First-principles data

We ran isotropic Eliashberg theory in r2SCAN on trigonal Ti4NbGe3 (P-31m) (spin-orbit: if heavy) and found that its superconducting temperature by isotropic Eliashberg theory in r2SCAN, with any correction for spin-orbit coupling is 0.4 K.
When monoclinic Ba7Cu5 (C2/m) is calculated with isotropic Eliashberg theory in r2SCAN, the superconducting temperature by isotropic Eliashberg theory in r2SCAN, with any correction for spin-orbit coupling is 0.4 K.
We ran isotropic Eliashberg theory in r2SCAN on Sc3MgRu2 (P4/mmm) and found that its superconducting temperature by isotropic Eliashberg theory in r2SCAN, with any correction for spin-orbit coupling is 0.0 K.
When MgZn2-type BaMg2 is calculated with isotropic Eliashberg theory in r2SCAN, the superconducting temperature by isotropic Eliashberg theory in r2SCAN, with any correction for spin-orbit coupling is 0.2 K.
When orthorhombic Ti3VC4 (Cmmm) is calculated with isotropic Eliashberg theory in r2SCAN, the superconducting temperature by isotropic Eliashberg theory in r2SCAN, with any correction for spin-orbit coupling is 2.7 K.
We ran isotropic Eliashberg theory in r2SCAN on MoSi2-type Zr2Cu and found that its superconducting temperature by isotropic Eliashberg theory in r2SCAN, with any correction for spin-orbit coupling is 0.6 K.
When orthorhombic CaCu6In6 (Immm) is calculated with isotropic Eliashberg theory in r2SCAN, the superconducting temperature by isotropic Eliashberg theory in r2SCAN, with any correction for spin-orbit coupling is 0.0 K.
We ran isotropic Eliashberg theory in r2SCAN on YMg2In3 (Pmmm) (spin-orbit: if heavy) and found that its superconducting temperature by isotropic Eliashberg theory in r2SCAN, with any correction for spin-orbit coupling is 1.1 K.